Formula & Symmetry & Method & Remark & Electron band mass [m_e] \\
\hline
barium fluorotitanate & #225 & r2SCAN meta-GGA & doubtful & 5.57 \\
Zn2SnSe2S2 & #5 & PBEsol+U & - & 0.19 \\